First-principles data

ωB97X-D3(BJ) run on gas-phase ligand exchange between MoO2F2 and AlH(CH3)2 to form MoH(O)2F and Al(CH3)2F finished: length of the reacting Mo–F bond in the first reactant = 1.84 angstrom, MBO of the reacting Mo–F bond in reactant 1 = 0.82, Hirshfeld charge of Mo in the first reactant = 1.10 e, r(Al-H) for the reacting bond of reactant 2 = 1.59 angstrom, Mayer bond order (MBO) of the reactive Al–H bond in the second reactant = 0.94, q(Al) (Hirshfeld, second reactant) = 0.55 e
ωB97X-V run on transition state for the gas-phase protolysis reaction MoF6 + HCOOH → Mo(HCOO)F5 + HF, singlet reaction channel finished: bond-breaking Mo···F distance = 2.85 angstrom, Mayer bond index of the breaking Mo···F bond = 0.18, bond-breaking H···O distance = 1.64 angstrom, Mayer bond index of the breaking H···O bond = 0.11, forming Mo–O bond length = 1.91 angstrom, Mo–O Mayer bond order (forming bond) = 0.85
ωB97X-D3(BJ) run on gaseous MoF2Cl2⁻, quartet, anion of: dichlorodifluoromolybdenum finished: distance from central Mo to ligand F = 1.895 angstrom, distance from central Mo to ligand Cl = 2.402 angstrom, Cl–Mo–Cl angle = 150 degrees, ∠Cl–Mo–F = 96 degrees, F–Mo–F angle = 130 degrees
ωB97X-D3(BJ) run on activated complex of the gas-phase reaction in which Si2H6 silylates MoF5 to yield Mo(SiH3)F4 and SiH3F, doublet PES finished: bond-breaking Mo···F distance = 2.31 angstrom, Mayer bond index of the breaking Mo···F bond = 0.21, length of the breaking Si–Si bond = 2.50 angstrom, Mayer bond order for the silicon–silicon bond being cleaved = 0.47, forming Mo–Si bond length = 2.51 angstrom, Mo–Si Mayer bond order (forming bond) = 0.81
PBE0-D3(BJ) run on gaseous MoOF4 finished: d(Mo-F), central atom to ligand = 1.833 angstrom, d(Mo-O), central atom to ligand = 1.636 angstrom, q(Mo) from IAO population analysis, central atom = 2.17 e, atoms-in-molecules (AIM) charge of the central Mo = 3.05 e
ωB97X-V run on activated complex of the gas-phase reaction in which SiH4 silylates MoOF4 to yield MoO(SiH3)F3 and HF, singlet reaction channel finished: bond-breaking Mo···F distance = 2.14 angstrom, Mayer bond index of the breaking Mo···F bond = 0.40, bond-breaking H···Si distance = 1.80 angstrom, Mayer bond index of the breaking H···Si bond = 0.34, forming Mo–Si bond length = 2.85 angstrom, Mo–Si Mayer bond order (forming bond) = 0.60
ωB97X-D3(BJ) run on gas-phase ligand exchange between MoO2F2 and Al(C2H5)3 to form MoO2(C2H5)F and Al(C2H5)2F finished: length of the reacting Mo–F bond in the first reactant = 1.84 angstrom, MBO of the reacting Mo–F bond in reactant 1 = 0.82, Hirshfeld charge of Mo in the first reactant = 1.10 e, r(Al-C) for the reacting bond of reactant 2 = 1.96 angstrom, Mayer bond order (MBO) of the reactive Al–C bond in the second reactant = 1.03, q(Al) (Hirshfeld, second reactant) = 0.57 e
ωB97X-D3(BJ) run on transition state of the gas-phase ligand exchange MoF6 + Al(N(CH3)2)3 → Mo(N(CH3)2)F5 + Al(N(CH3)2)2F, step 1 of 2 on the singlet surface finished: d(Mo–F) for the bond broken by the reaction = 1.87 angstrom, Mo-F Mayer bond order (bond broken by the reaction) = 0.73, d(Al–N) for the bond broken by the reaction = 1.80 angstrom, Al-N Mayer bond order (bond broken by the reaction) = 0.99, Mo-N bond distance (bond that forms during the reaction) = 3.42 angstrom, Mayer bond index of the Mo-N bond that the reaction creates = 0.14